Calculated properties

Q: What does LDA give for antipolar Pbca-Hf0.25Zr0.75O2 with 6.25% of the host cations replaced by cerium (0 GPa, Zr23Hf7Ce2O64 quasirandom supercell, single configuration) (remark: not checked against measurements)?
A: The relative energy (polar Pca2_1 phase = 0) is -10.7 meV per formula unit.

Q: What does ωB97X-D3(BJ) give for gaseous FeBr(CO)2 (name: bromodicarbonyliron) (remark: a ground state's spin is unsure)?
A: The zero-point energy is 0.422 eV, the minimum harmonic frequency ω_min is 40 1/cm and the highest ν_harm is 2218 1/cm.